When Hg substituting for Ga in AgGaTe2 (I-42d) (1 in 8) is calculated with DFT (r2SCAN), the ΔE_sub is 1.2 eV.
We ran rVV10 on a freestanding sheet of ErSeI (#59) (1L) (remark: not the ground state) and found that its nearest-neighbor distance averaged over all atoms is 2.909 angstrom, its thickness d from the bottommost to the topmost atom is 6.667 angstrom, its unit-cell parameter a is 4.248 angstrom and its unit-cell parameter b is 5.639 angstrom.
When the (001) surface of Fe2PdNi6 (C2/m) (7.1 Å film) is calculated with hybrid DFT (HSE06), the net magnetization is 1.3 μ_B/atom.
We ran optB88-vdW on a Ni3Sn-type Ni₃In(0001) slab (8.3 Å thick layer) and found that its electron work function is 4.7 eV.